Q: What does r2SCAN-L give for a neutral Ge vacancy in Ni4Ga3Ge (R3) (32-atom cell)?
A: The density of states N(E) averaged over approximately EF ± 0.4 eV is 0.414 states/eV per atom.

Q: What does PBEsol give for Al12NiCu3Nb8 (No. 166)?
A: The density of states N(E) averaged over approximately EF ± 0.4 eV is 0.455 states/eV per atom and the mixing energy relative to Nb2CuAl3 and Nb2NiAl3 in the R-3m structure is 0.358 meV/atom.